Calculated properties

r2SCAN run on Y2Cu3Ga6 in #189 finished: wavelength (dip in reflectance) = 490 nm, reflectance (dip in reflectance) = 50 %
r2SCAN run on Ti3VAl2C2 in #156 finished: colour CIELAB (L*) = 73, colour CIELAB (a*) = 0.00, colour CIELAB (b*) = -1, colour CIELAB (C*) = 1
r2SCAN+rVV10 run on Ti(N3)Cl3 in #2 finished: bulk modulus = 14 GPa
r2SCAN+rVV10 run on PdAsSe4 in #10 finished: absorption of a small sphere in water (400 to 700 nm) = 11 μm²/μm³, absorption of a small sphere in water (700 to 1350 nm) = 4.6 μm²/μm³
r2SCAN run on Zn2Ga5Al5 in C2/m finished: field gradient Vzz (Zn) = -4.50 ×10²¹ V/m², field gradient's asymmetry (Zn) = 0.35, quadrupole coupling size (Zn) = 13.3 MHz, highest NQR line (Zn) = 3.89 MHz
r2SCAN+U run on BiMn3O8 in P4332 finished: bulk modulus = 97 GPa
r2SCAN run on Sr2Pd3SnAs4 in #115 finished: mean Bader charge (Sr) = 1.44 e, mean Bader charge (Pd) = -0.42 e, mean Bader charge (Sn) = 0.42 e, mean Bader charge (As) = -0.51 e
r2SCAN run on La2NiAl in #160 finished: bulk modulus = 30 GPa